Simulation summary

We ran r2SCAN meta-GGA on Eu2NBr (R-3m) and found that its elongation of the equilibrium crystal habit is 1, its equilibrium crystal shape (ECS) flatness is 1.08, its area-averaged γ of the equilibrium crystal shape (ECS) is 0.49 J/m2, its nanoparticle formation energy (size 5 nm) is -1.518 eV atom⁻¹ and its equilibrium crystal shape (ECS) sphericity Ψ is 0.87.
We ran r2SCAN on Ga in −1.5% strained Si(001) in the presence of Br (Δμ = −0.55 eV) and found that its surface formation energy is 0.918 J/m2, its chemical potential at which the surface clears is -1.05 eV, its average surface stress f is 0.00138 N/m and its distance in μ from phase coexistence is 0.48 eV.
When Cu9 K2 S6 (No. 38) is calculated with r2SCAN meta-GGA, the volume is 17.5 A^3/atom.
When ⅓ CH3 + ⅓ OH + ⅓ SiH3 on Si(111) at −1% strain is calculated with LDA (remark: counted from the hydrogen-terminated face), the Δ(surface stress) is 0.200 N/m.